SrSn2As2 (space group R-3m), (11-20) surface, 8.4 Å film by r²SCAN → theoretical direct band gap 0.409 eV